freestanding (111)-oriented HfO₂ thin film 5 cation layers thick, cut from the ferroelectric orthorhombic Pca2_1 phase, polar axis c, with 3 NH3 taken up on each face per 45 Å² cell by one-shot HSE06 on r²SCAN+rVV10 orbitals and geometries (remark: not checked against measurements; sensitive to the arrangement of H) => ionisation energy change ΔIE from the bare film (bulk band-edge reference, two-face average) -2.78 eV
freestanding (110)-oriented tetragonal Hf₀.₅Zr₀.₅O₂ (P42/nmc) thin film with a thickness of 6 cation layers, indexed on a 3.6 × 3.6 × 5.2 Å cell, Hf and Zr in alternate planes, with 2 NH3 taken up on each face per 26 Å² cell by one-shot HSE06 on r²SCAN+rVV10 orbitals and geometries (remark: not checked against measurements; it may have no barrier to the lower form; sensitive to the arrangement of H; only metastable) => ionisation energy change ΔIE from the bare film (bulk band-edge reference, two-face average) -2.59 eV
freestanding (101)-oriented tetragonal ZrO₂ (P42/nmc) thin film with a thickness of 8 cation layers, indexed on a 3.6 × 3.6 × 5.2 Å cell, with 4 H2O taken up on each face per 45 Å² cell by one-shot HSE06 on r²SCAN+rVV10 orbitals and geometries (remark: not checked against measurements; sensitive to the arrangement of H) => ionisation energy change ΔIE from the bare film (bulk band-edge reference, two-face average) -1.67 eV